Simulation summary

According to HSE06+D3, C3FN (P21/m) (at 3 GPa) has a calculated E_gap of 5.45 eV.
At the PBEsol level, SnHgPb₂S₄ (#25) shows a ΔHf of -0.39 eV per atom.
According to LDA, LiNi2 (Fd-3m) has a bulk elastic modulus of 146 GPa.
According to r2SCAN+rVV10, Sn₃Ge₃Cl₁₆ (#1) (+4.5% uniaxial strain along [100]) has a CBM effective mass of 1.33 m_e.